DFT results

Calculations on tetragonal Ni$_{3}$Ir$_{4}$V in I4/mmm, #139 with DFT-HSE06 yield a calculated energy band gap of 0.00 eV.

Calculations on orthorhombic CuPtWNb in Pmm2, #25 with DFT-HSE06 yield a calculated energy band gap of 0.00 eV.

With DFT-HSE06, we obtain for brownmillerite In$_{2}$Sr$_{2}$O$_{5}$ (+1.6% (100) biaxial strain, out-of-plane dimension fixed) a calculated energy band gap of 2.25 eV.

With DFT-HSE06, we obtain for monoclinic TiZr$_{3}$Se$_{2}$Te$_{6}$ in P2/m, #10 a calculated energy band gap of 0.00 eV.

With PBEsol+DMFT, we obtain for rhombohedral Ag$_{4}$Ni$_{3}$Mo in R3m, #160 a calculated energy band gap of 0.00 eV.

Calculations on tetragonal MgC$_{2}$ in P4$_{2}$/mnm, #136 (ε$_{biax}$ = +1.5% in the (100) plane) with DFT-HSE06 yield a calculated energy band gap of 3.88 eV.

With r²SCAN+rVV10, we obtain for Sn5Se6 in R-3m (on the lattice of Sn5Te6) a calculated energy band gap of 0.00 eV.

With HSE12, we obtain for monoclinic K$_{2}$Na$_{4}$I$_{5}$Cl in C2/m, #12 (keeping the Na$_{4}$Ag$_{2}$I$_{5}$Cl lattice) a calculated energy band gap of 5.05 eV.